DFT results

When the zinc-containing Σ = 5 (001) twist boundary in face-centred cubic Cu (substitutional solute on the Cu site, 3.13 atoms nm⁻²) is calculated with LAK + Landauer transport (remark: the same calculation in r2SCAN missed its lab check on pure metals' clean boundaries; may not be converged), the impurity-induced excess boundary resistance (resistance × area) is 0.009 fΩ m², the specific resistance is 0.165 fΩ m², the mean electron reflectivity is 15.4 % and the ballistic Landauer conductance per unit area is 0.9340 ×10¹⁵ S/m². We ran PBEsol + Landauer transport on interstitial-site F at the 70° asymmetric boundary joining (10 -6 -4 1) and (8 -6 -2 -9) grain surfaces in Ru (hcp) (MLIP stability rank 2/79 (rank 1 most stable), solute coverage 0.99 atoms/nm²) (remark: the same calculation in r2SCAN missed its lab check on pure metals' clean boundaries) and found that its impurity-induced excess boundary resistance (resistance × area) is 0.142 fΩ m², its specific resistance is 0.905 fΩ m², its mean electron reflection probability for incidence from the (10 -6 -4 1) grain is 56.0 %, its mean electron reflection probability for incidence from the (8 -6 -2 -9) grain is 61.4 % and its ballistic Landauer conductance per unit area is 0.6487 ×10¹⁵ S/m². When Cl in the asymmetric 52.2° Σ75 (3 -4 0)/(2 -11 10) boundary of a bcc Mo bicrystal (most stable arrangement found, 1.34 solute atoms per nm²) is calculated with LAK + Landauer transport (remark: the same calculation in r2SCAN missed its lab check on pure metals' clean boundaries; the solute changed the boundary's structure; a lower structure may exist), the impurity-induced excess boundary resistance (resistance × area) is 0.056 fΩ m², the specific resistance is 1.05 fΩ m², the mean electron reflection probability for incidence from the (3 -4 0) grain is 54.9 %, the mean electron reflection probability for incidence from the (2 -11 10) grain is 54.2 % and the ballistic Landauer conductance per unit area is 0.5169 ×10¹⁵ S/m². When Ti substituting for Al at the Σ3 (112)[1-10] symmetric tilt grain boundary in CsCl-type NiAl (1.24 solute atoms per nm²) is calculated with r²SCAN + Landauer transport (remark: this method missed its lab check on pure metals' clean boundaries; may not be converged), the impurity-induced excess boundary resistance (resistance × area) is 0.13 fΩ m², the specific resistance is 0.420 fΩ m², the mean electron reflectivity is 30.5 % and the ballistic Landauer conductance per unit area is 0.7268 ×10¹⁵ S/m². We ran PBEsol + Landauer transport on fcc Rh Σ5 (210)[001] symmetric tilt grain boundary with H segregant (interstitial solute, areal density 3.1 nm⁻²) (remark: the same calculation in r2SCAN missed its lab check on pure metals' clean boundaries; may not be converged) and found that its impurity-induced excess boundary resistance (resistance × area) is 0 fΩ m², its specific resistance is 0.317 fΩ m², its mean electron reflectivity is 42.6 % and its ballistic Landauer conductance per unit area is 1.344 ×10¹⁵ S/m². We ran LAK + Landauer transport on fcc Ir Σ5 (210)[001] symmetric tilt grain boundary with Si segregant (substitutional solute on the Ir site, 6.05 atoms nm⁻²) (remark: the same calculation in r2SCAN missed its lab check on pure metals' clean boundaries; the solute changed the boundary's structure; may not be converged) and found that its impurity-induced excess boundary resistance (resistance × area) is 0.519 fΩ m², its specific resistance is 1.00 fΩ m², its mean electron reflectivity is 67.0 % and its ballistic Landauer conductance per unit area is 0.6676 ×10¹⁵ S/m². We ran LAK + Landauer transport on S substituting for Ti at the (131) twin boundary in C54 TiSi2 (1.37 solute atoms per nm², with a the shortest axis and c the longest) (remark: the same calculation in r2SCAN missed its lab check on pure metals' clean boundaries; may not be converged) and found that its impurity-induced excess boundary resistance (resistance × area) is -0.060 fΩ m², its specific resistance is 1.85 fΩ m², its mean electron reflectivity is 53.8 % and its ballistic Landauer conductance per unit area is 0.2904 ×10¹⁵ S/m². We ran r²SCAN + Landauer transport on S substituting for Ru at the Σ5 (310)[001] symmetric tilt grain boundary in CsCl-type RuAl (3.55 solute atoms per nm²) (remark: this method missed its lab check on pure metals' clean boundaries; the solute changed the boundary's structure; may not be converged) and found that its impurity-induced excess boundary resistance (resistance × area) is 0.040 fΩ m², its specific resistance is 2.43 fΩ m², its mean electron reflectivity is 76.1 % and its ballistic Landauer conductance per unit area is 0.3128 ×10¹⁵ S/m².